We ran MACE-MPA-0 (machine-learned potential) on the (110) surface plane of SnSr2O4 (space group #64) (7.8 Å slab) and found that its specific surface energy is 1.05 J/m².
We ran SevenNet-l3i5 (machine-learned potential) on a neutral Zr-on-Ti antisite in ZrTiSi (space group P4/nmm) (24-atom cell, from the pure elements) and found that its defect formation enthalpy ΔHf is 0.49 eV.
When the (001) surface plane of CoRh (space group #10) (12.6 Å slab) is calculated with PET-OMat-S (machine-learned potential), the specific surface energy is 1.87 J/m².
When Hf7ZrN6 (space group Pm) is calculated with r2SCAN meta-GGA, the density of states N(E) averaged over approximately EF ± 0.4 eV is 0.326 states/eV per atom.
When Li substituting for Sn in rutile SnO2 (space group P42/mnm) (1 in 8) is calculated with r2SCAN meta-GGA, the lattice parameter a is 4.777 Å, the lattice parameter c is 3.205 Å, the average distance from the impurity site to the 6 nearest atoms is 2.098 Å and the relative change in volume per atom is 0.389 %.
When Nb2ZrBaO8 (space group #164) is calculated with MACE-MPA-0 (machine-learned potential) (remark: without LO-TO splitting), the highest phonon wavenumber at q = 0 (without LO–TO splitting) is 885 cm^-1.
When TiAgScSeS3 (space group #12) is calculated with r2SCAN meta-GGA, the energy relative to the composition-weighted average of ScAgTiS4 and ScAgTiSe4 in their Imma forms is 8.950 meV/atom.
When the (010) surface plane of Rh3Ta2 (space group #43) (13.1 Å slab) is calculated with HSE06 hybrid DFT, the density of states N(E) averaged over approximately EF ± 0.2 eV is 0.568 states/eV per atom.
When the (001) surface plane of marcasite-type NiSe2 (space group #58) (9.1 Å slab) is calculated with r2SCAN meta-GGA, the work function Φ is 4.97 eV.
When the (10-10) surface plane of Al3As2Sb (space group #186) (3.6 Å slab) is calculated with HSE06 hybrid DFT, the mean nearest-neighbour distance is 2.430 Å, the z_max − z_min of the slab's atomic positions is 2.413 Å and the shortest interatomic contact is 2.391 Å.
We ran PET-OMat-S (machine-learned potential) on ZnHg3Se4 (space group #121) and found that its c44 is 24.44 GPa, its Poisson's ratio (Hill) is 0.333, its polycrystalline longitudinal sound velocity is 3.080 km s⁻¹, its transverse sound velocity vt of the polycrystalline aggregate is 1.542 km s⁻¹ and its elastic Debye temperature θD is 167.9 K.
We ran PET-OMat-S (machine-learned potential) on the (110) surface of NaCaP (space group F-43m) (9.5 Å film) and found that its specific surface energy is 0.54 J/m².
When the (11-20) surface plane of PdBaP (space group #187) (10.4 Å slab) is calculated with optPBE-vdW, the density of states N(E) averaged over approximately EF ± 0.2 eV is 0.811 states/eV per atom.
We ran r2SCAN+SOC on Cd substituting for Pd (next to 8 Pd and 4 Ta) in TaPd6Bi (space group P4/mmm) (1 in 24) and found that its density of states N(E) averaged over approximately EF ± 0.4 eV is 0.559 states/eV per atom.
When the (100) surface plane of SnRbCl3 (space group #11) (5.5 Å slab) is calculated with PBEsol+D3 (remark: doubtful: it includes the strain energy of another functional's geometry), the specific surface energy is 0.26 J/m².
When HfY4C5 (space group #87) is calculated with PET-OMat-S (machine-learned potential), the E_form is -0.22 eV/atom.
We ran DFT (PBEsol) on Cd4Mg2S4TeSe (space group #8) and found that its electron band mass is 0.12 mₑ.
When Cu3Ni3Co11Fe (space group #143) (distant pair) is calculated with r2SCAN meta-GGA, the density of states N(E) averaged over approximately EF ± 0.4 eV is 0.764 states/eV per atom, the spin polarization around the Fermi energy is -64.42 %, the total spin magnetic moment of the cell is 48.42 Bohr magnetons, the largest atomic spin magnetic moment is 2.869 Bohr magnetons and the defect–defect interaction energy (negative if attractive) is -0.039 eV.
When the point defect Li_i⁰ in cubic MnTlCl3 (supercell size: 30 atoms) is calculated with DFT-LDA (remark: doubtful), the total spin magnetic moment of the cell is 0.374 Bohr magnetons and the largest atomic spin magnetic moment is 4.383 Bohr magnetons.
When AlCo2Si (space group #225) is calculated with DFT (PBEsol) (remark: without LO-TO splitting), the highest phonon wavenumber at q = 0 (without LO–TO splitting) is 372 cm^-1.
When the point defect Bi_Sb (next to 1 Al and 3 In) in AlIn5As4Sb2 (space group #1) (sublattice concentration 1/4) is calculated with HSE06 hybrid DFT (remark: doubtful: it includes the strain energy of another functional's geometry), the substitutional energy is 0.56 eV.
When Mo3ZrS6Te2 (space group #156) is calculated with rev-vdW-DF2, the density of states N(E) averaged over approximately EF ± 0.4 eV is 0.229 states/eV per atom.
We ran HSE06 hybrid DFT on W substituting for In in In2Si2O7 (space group C2/m) (1 in 6) and found that its lattice parameter a is 6.633 Å, its b is 8.654 Å, its lattice parameter c is 4.678 Å, its average distance from the impurity site to the 6 nearest atoms is 2.125 Å and its relative change in volume per atom is -0.543 %.
When Y4Ga2N (space group I4/mmm) is calculated with DFT-LDA (remark: doubtful: it includes the strain energy of another functional's geometry), the E_form is -0.96 eV/atom.